Simulation summary

Crystal & Space group & System & Theory & Remark & Result \\
\hline
Ga$_2$InPAs$_2$ & No. 156 & under uniaxial strain of -1.2% in the [1-100] direction & GGA-PBE & - & mean transverse strain 0.300 % \\
indium aluminum nitride In$_2$AlN$_3$ & No. 36 & under uniaxial strain of -3% in the [010] direction & GGA-PBEsol & - & lattice constant a 10.30 Å; lattice constant b 5.685 Å; lattice constant c 5.481 Å; density 6.178 g/cm³; mean distance to the nearest neighbour 1.973 Å; shortest distance from In to its first shell of neighbours 2.138 Å \\
In$_8$N$_5$P$_3$ & No. 156 & - & GGA-PBEsol & doubtful: it includes the strain energy of another functional's geometry & formation energy 0.07 eV/atom \\
Nb$_3$Ta$_2$C$_2$N$_3$ & No. 38 & +2% biaxial strain parallel to (001) & GGA-PBE & - & volume 11.5 Å³/atom \\